compound; space group; functional; volume [Å³/atom]
PbSrBa; No. 129; PET-OMat-S (machine-learned potential); 44.7